Computed values

DFT-r2SCAN gives MnNi3Be2 intermetallic [P4/mmm] a maximum on-site magnetic moment of 3.58 Bohr magnetons, a saturation magnetic polarisation J_s of 0.00 T, a modulus of the electron spin polarization P(E_F) of 0.0 % and a ferromagnetic stabilization energy relative to the lowest competing magnetic order of -248 meV per magnetic atom.

DFT-r2SCAN gives LiMnRhO4 [Imma] a maximum on-site magnetic moment of 2.56 Bohr magnetons, a saturation magnetic polarisation J_s of 0.00 T and a ferromagnetic stabilization energy relative to the lowest competing magnetic order of -2 meV per magnetic atom.

DFT-r2SCAN predicts that Zr6Fe6Co16Al intermetallic [Fm-3m] has a maximum on-site magnetic moment of 2.74 Bohr magnetons, a saturation magnetic polarisation J_s of 1.01 T, a modulus of the electron spin polarization P(E_F) of 24 % and a ferromagnetic stabilization energy relative to the lowest competing magnetic order of 58 meV per magnetic atom.

DFT-r2SCAN gives CsNa2FeAs2 [C2/m] a maximum on-site magnetic moment of 3.32 Bohr magnetons, a saturation magnetic polarisation J_s of 0.00 T and a ferromagnetic stabilization energy relative to the lowest competing magnetic order of -347 meV per magnetic atom.